First-principles data

compound & system & theory & remark & adsorption energy prior to reaction (negative values indicate binding) [eV] \\
\hline
α-cristobalite SiO2(101) with a single-silanol surface concentration of 4.9 × 10¹⁴ cm⁻² & reaction Ga-O-H* + Ti(OMe)4 → Ga-O-Ti(OMe)3* + MeOH (next cycle's ligand exchange; following O-H* + GaMe3 → O-GaMe2* + CH4 and then O-GaMe2* + H2O → O-GaMe(OH)* + CH4 and then O-GaMe(OH)* + H2O → O-Ga(OH)2* + CH4; the grafted Ga is bonded to one O and one OH of the surface), slab area 1.63 nm² per cell & r²SCAN+rVV10 & not checked against measurements; includes a rearrangement of the surface; other bonds change too; the reference surface relaxed to a lower form; the starting fragment isn't quite the equation's & -1.64 \\